First-principles data

At the LAK on r²SCAN geometries level, a Ga atom (bonded to 4 O; 3.67 Å from the defect) at interstitial H (charge -1; as H on metal; nearest metals Ga at 1.6 Å, Ga at 2.7 Å, Zn at 2.8 Å, Zn at 3.0 Å and Ga at 3.0 Å) in amorphous Ga-Zn-O with Ga:Zn = 2:1 (remark: such values missed their lab check; a learned potential made the glass; usually not the lowest form at this charge; includes a lasting rearrangement of the glass) shows a quadrupole coupling C_Q of ⁷¹Ga of -15.8 MHz.
At the HSE06 on r²SCAN geometries level, a Ga atom (bonded to 4 O; to 5 O without the defect; 3.31 Å from the defect) at an O vacancy with two H 3.9 and 4.1 Å away (charge 0; as two H on metals; the missing O was bonded to 3 Ga; the metals nearest to the vacant site are Ga at 2.1 Å, Ga at 2.1 Å, Ga at 2.8 Å, Ga at 2.9 Å and Ga at 2.9 Å) in amorphous In-Ga-O with In:Ga = 1:5 (remark: such values missed their lab check; a learned potential made the glass; includes a lasting rearrangement of the glass) shows a quadrupole coupling C_Q of ⁷¹Ga of 20.0 MHz.